DFT results

Within PBEsol, the (001) surface of ordered Sc0.5Al0.5N (No. 141) (4.2 Å thick layer) is found to have an IP of 3.7 eV.

Within PBE, a neutral La vacancy in La2PbSnO6 (R-3) (30-atom cell) is found to have an average outward movement of the atoms coordinating the defect site of 0.407 Å and a maximum atomic displacement in the host lattice of 0.575 Å.

Within rev-vdW-DF2, a two-dimensional (2D) nanosheet of PbGeO2 (No. 7) (layer count 2) is found to have an energy of cleavage of 0.3 J m⁻².

Within r²SCAN, a platinum substitutional on silver (Pt_Ag) (site 2 of 4) in AgAlTe2 (No. 6) (site fraction 1/8) is found to have a D(E) averaged from about 0.4 eV below to about 0.4 eV above E_F of 0.422 states/eV per atom.